Calculated properties

According to r2SCAN+SOC, Ag₃Pt in I4/mmm has a mean atomic volume of 16.6 Å3/atom.